Computed values

[transition-state theory on rev-vdW-DF2//r²SCAN+rVV10] Si(100)-(2×1):F with one F on each dimer atom, etch step (*Si)2SiF2 → the surface without it + SiF2(g) (SiF2 leaving; once the site has reacted with 1 F2), in-plane supercell area: 1.18 nm2 (remark: r2SCAN+rVV10 missed its lab check on barriers; the products lie above the transition state; the saddle may be that of another motion): log10 of the rate constant of crossing the barrier in s⁻¹ (25 °C) = -24.2, log10 of the rate constant of crossing the barrier in s⁻¹ (250 °C) = -7.2, log10 of the rate constant of crossing the barrier in s⁻¹ (600 °C) = 1.9